optB88-vdW gives a (100)-oriented surface of YMnPdSi2 (I-4m2) (film 8.0 angstroms in thickness) (remark: doubtful: it includes the strain energy of another functional's geometry) an E_surf of 1.91 J/m^2. r2SCAN+rVV10 gives Fe replacing Zn (Fe(Zn)) in MgCdZnSe3 (Imm2) (1-in-5 replacement) a total spin magnetic moment of the cell of 4 μ_B and a largest on-site spin moment of 3.473 μ_B. AM05 predicts that TiNb2Pt (P4_2/mmc) has a density of states within about 0.4 eV of the Fermi energy of 0.905 states/eV per atom. DFT-PBEsol gives Y6Rh5Pd (Cmmm) a wavenumber of the lowest-lying optical phonon at the Brillouin zone centre (negative if imaginary) of 70.96 cm⁻¹. DFT (LDA) gives Hf replacing Ti (Hf(Ti)) in Rb2Cu2TiS4 (P4_2/mcm) (1-in-4 replacement) (remark: doubtful: it includes the strain energy of another functional's geometry) a substitutional energy of 0.06 eV. DFT-PBEsol predicts that a neutral Co antisite on the Ru site (Co(Ru)) (next to 4 Al, 1 Co, 4 Nb and 5 Ru) in NbRuCoAl (P4mm) (supercell size: 48 atoms, reference: pure elements) (remark: not the ground state) has a defect formation enthalpy ΔH_f of 0.61 eV. r2SCAN+D3(BJ)-ATM predicts that N replacing O (N(O)) (1-fold site) in BaH5O3Br (P4/nmm) (1-in-12 replacement) has a substitutional energy of 4.77 eV. WC gives a neutral interstitial H atom (H(i)) in ordered Ga0.375Al0.625P0.25As0.75 (R3m) (supercell size: 48 atoms, reference: pure elements) (remark: doubtful: it includes the strain energy of another functional's geometry) a defect formation enthalpy ΔH_f of 1.47 eV. DFT-HSE06 predicts that Sc2Pd3Au4 (C2/m) has a cell volume per atom of 16.9 Å3/atom. DFT-HSE06 gives a (001)-oriented surface of HfZr2C3 (I4/mmm) (film 13.9 angstroms in thickness) a density of states within about 0.2 eV of the Fermi energy of 0.095 states/eV per atom. optB88-vdW gives SrPd2Ge2 (I4/mmm) a calculated energy gap of 0.00 eV. When it is measured, the band gap is 0 eV (ThCr2Si2 type, a metal, no gap). DFT-r2SCAN predicts that a neutral Ge antisite on the Fe site (Ge(Fe)) in CaMnFeGe2 (I-4m2) (simulation box of 25 atoms) has a mean outward relaxation of the nearest neighbours around the defect of 0.100 Å and a greatest distance moved by any host atom of 0.114 Å. DFT-PBEsol predicts that V5Ru6Si (Cmmm) has a bulk modulus K of 278 GPa. DFT-PBEsol predicts that Y4RuCu2Zn (R-3m) (remark: without LO-TO splitting) has an ω_max(Γ) of 175 cm⁻¹. DFT (LDA) gives Bi substituting for Ge (site 4 of 5) in SnGe5SeTe5 (P1) (1 in 10) (remark: doubtful: it includes the strain energy of another functional's geometry) a substitutional energy of 0.41 eV. DFT (LDA) predicts that Sb replacing As (Sb(As)) (next to 3 Hf and 3 Y) in Y5Hf3As8 (R-3m) (1-in-16 replacement) has a density of states within about 0.4 eV of the Fermi energy of 0.330 states/eV per atom. DFT-r2SCAN predicts that a neutral interstitial H atom (H(i)) in ordered TiNb4Ge1.5Si1.5 (P1) (simulation box of 32 atoms) has a greatest distance moved by any host atom of 0.058 Å. DFT-HSE06 gives tin niobate (C2/c) a calculated largest gap near E_F of 2.657 eV and a calculated energy gap between occupied and unoccupied states of 2.657 eV. Measurements on it find an optical gap of 2.3 eV (powder, diffuse reflectance). DFT (LDA) gives a nanosheet of Hf2TiS4Se2 an electron affinity of 5.73 eV. DFT-HSE06 gives BaAu2SiS2Se2 (P21212) a cell volume per atom of 26.6 Å3/atom. DFT-r2SCAN gives a (10-10)-oriented surface of NiIn6Bi2 (P-62m) (film 20.6 angstroms in thickness) (remark: doubtful) a density of states within about 0.2 eV of the Fermi energy of 0.417 states/eV per atom. DFT-PBEsol gives a (100)-oriented film of dihafnium silicide (thickness ≈ 10 Å, Zr substituted for the outermost Hf) an avg. NN distance r_NN of 2.676 Å, a thickness excluding van der Waals radii of 8.380 Å and a shortest interatomic distance between a substituted site and the remainder of the film of 2.670 Å. r2SCAN+D3(BJ)-ATM gives Ir replacing Ge (Ir(Ge)) in germanium disulfide (I-42d) (10% Ir-doped) a total spin magnetic moment of the cell of 1 μ_B and a largest on-site spin moment of 0.405 μ_B. DFT-PBEsol gives a (100)-oriented surface of Ta2NiSi2 (C2/m) (film 8.3 angstroms in thickness) a work function of 4.48 eV.